DFT results

r2SCAN+U gives Cr$_2$Ca$_3$Si$_4$O$_{14}$ (C2/c, no. 15) a pressure derivative of the band gap of 31.7 meV/GPa, a computed band-gap deformation potential dE_g/d ln V of -3.44 eV, a computed V(∂E$_g$^dir/∂V) of -3.48 eV, a normalized volume derivative of the magnetic moment, (V/M)(dM/dV) of 0.09 and an incompressibility K of 109 GPa. r2SCAN+U+rVV10 predicts that TlMnTiCl6 (Cc) has a saturation magnetic polarisation J$_s$ of 0.28 T. r2SCAN predicts that Y3Pd3Al (Cmcm) has a shear modulus G of 25.7 GPa, a Young's modulus of 70.6 GPa, a negative ratio of transverse to axial strain of 0.37, a density of 6.74 g/cc, an incompressibility K of 92.2 GPa and an elastic anisotropy (universal index) of 0.73. r2SCAN predicts that YZrAu4 (P4/mmm) has a bulk modulus K of 134 GPa.